| compound | symmetry | system | experimental value | theory | remark | surface formation energy [J/m^2] |
|---|---|---|---|---|---|---|
| Ca₃BN₃ | P4/mmm | (110) surface, 5.0 Å thick layer | - | PBE | doubtful: it includes the strain energy of another functional's geometry | 0.65 |
| MnP-type PtGe | Pnma | (100) surface, 11.5 Å film | - | PBE | doubtful: it includes the strain energy of another functional's geometry | 1.17 |
| ordered MgCl₁.₅Br₀.₅ | P6̄m2 | (112̄0) surface, 10.8 Å thick layer | - | LDA | doubtful: it includes the strain energy of another functional's geometry | 0.19 |
| ordered Ga₀.₈Al₀.₂P | I4̄m2 | (100) surface, 5.8 Å thick layer | - | MACE-MPA-0+D3(BJ) (machine-learned potential) | - | 1.02 |
| ordered Zr₀.₅Ti₀.₅C | Pmmn | (010) surface, 7.2 Å thick layer | - | PBEsol | - | 2.60 |
| PtNiGeSi | P2₁/m | (010) surface, 5.4 Å thick layer | - | PET-OMat-S (machine-learned potential) | - | 1.29 |
| Ba₂Sb | I4/mmm | (100) surface, 10.6 Å thick layer | - | PBE | - | 0.32 |
| C49 HfSi2 | Cmcm | (001) surface, 3.6 Å film | - | PET-OMAD-S (machine-learned potential) | - | 1.78 |
| Pt₂Sn₃ | P6₃/mmc | (0001) surface, 19.5 Å thick layer | - | PBE | doubtful: it includes the strain energy of another functional's geometry | 0.66 |
| RuIr₅ | C2/m | (010) surface, 4.0 Å thick layer | - | LDA | - | 3.52 |
| YIn₂GaN₄ | Cm | (010) surface, 7.1 Å thick layer | - | r2SCAN | - | 1.26 |
| CoNiCu | Imm2 | (010) surface, 5.4 Å thick layer | - | PBE | - | 2.09 |
| FePtNi | P3m1 | (11-20) surface, 6.7 Å film | - | PBE | - | 1.93 |
| rock-salt ScBi | Fm-3m | (001) surface, 9.0 Å film | - | SevenNet-0 (machine-learned potential) | - | 0.52 |
| Ti₅VC₆ | C2/m | (010) surface, 4.5 Å thick layer | - | PBEsol | - | 3.92 |
| NiO | Fm3̄m | (110) surface, 8.6 Å thick layer | - | LDA | doubtful | 1.23 |
| zinc-blende CdTe | F4̄3m | (110) surface, 7.0 Å thick layer | - | LAK | doubtful: it includes the strain energy of another functional's geometry | 0.31 |
| hcp Ni | P63/mmc | (0001) surface, 12.3 Å film | Ni (Fm-3m): mean surface energy 1.86 J/m² | PBE | - | 1.83 |
| rock-salt ScN | - | (110) surface, 12.8 Å thick layer | - | PET-OMAD-S (machine-learned potential) | - | 2.88 |
| SrZrBi₂ | R3̄m | (112̄0) surface, 6.5 Å thick layer | - | PET-OMat-S (machine-learned potential) | - | 0.61 |
| HfZr2N3 | P-3m1 | (10-10) surface, 11.0 Å film | - | PET-OMat-S (machine-learned potential) | - | 2.27 |
| SrCdSi₃ | I4mm | (100) surface, 4.6 Å thick layer | - | PBEsol | - | 0.70 |
| orthorhombic MnP | - | (001) surface, 11.7 Å thick layer | - | MS2 | doubtful: it includes the strain energy of another functional's geometry | 1.97 |
| ScNbGa2 | P4/mmm | (110) surface, 6.1 Å film | - | PW91 | doubtful: it includes the strain energy of another functional's geometry | 1.16 |